Compound  Symmetry  System  Method  Remark  Result
tetragonal MnSr₂SbO₆  No. 87  -  r2SCAN with spin–orbit coupling  -  orbital moments (spins along a, Mn) -0.004 μB
trigonal Ir₂PdF₉  No. 150  -  r²SCAN  -  Curie Weiss temperature 48 K; spin wave stiffness 71 meV Å²; exchange stiffness 0.53 pJ/m
Hf3Fe4Al  P4/mmm  -  r2SCAN with spin–orbit coupling  -  orbital moments (spins along c, Al) -0.004 μB; orbital moments (spins along a, Al) -0.005 μB
orthorhombic Au₂TlRbS₂  No. 38  -  r2SCAN+rVV10  -  field gradient's asymmetry (Tl) 0.38
Pd2Pt3Ag  P-3m1  -  r²SCAN  -  spin wave stiffness 402 meV Å²; exchange stiffness 2.5 pJ/m
rhombohedral CuNi₂Sr  No. 166  -  r2SCAN with spin–orbit coupling  -  magnetic anisotropy constant 0.0005 MJ/m³; magnetic anisotropy energy 0.0001 meV per magnetic atom
orthorhombic NpPtNi₂O₈  No. 65  -  HSE  -  calculated band gap 0.17 eV
Ta6Mo3Ir  P21/m  -  r²SCAN  -  field gradient Vzz (Ir) -10.0 ×10²¹ V/m²; field gradient's asymmetry (Ir) 0.09; quadrupole coupling size (Ir) 198 MHz; highest NQR line (Ir) 99.1 MHz
SrY2O4  Pnma  -  r²SCAN  -  hole Frohlich coupling 5.09; hole polaron binding 348 meV
triclinic V₂Bi₄O₁₁  No. 2  tin atom occupying a bismuth lattice site, Wyckoff 2i, x = 0.26, y = 0.09, z = 0.35, growth conditions giving the defect its lowest formation energy  r2SCAN with HSE06 band edges  further charges may be stable  formation energy with Fermi level at valence band top (charge +1) -0.81 eV
tetragonal CdHg₂  No. 139  -  r²SCAN  -  field gradient Vzz (Hg) -24.2 ×10²¹ V/m²; field gradient's asymmetry (Hg) 0.00; quadrupole coupling size (Hg) 226 MHz; highest NQR line (Hg) 113 MHz
orthorhombic AlSr₃Sb₃  No. 64  -  r2SCAN+rVV10 and r2SCAN  -  hole polaron mass 0.67 m_e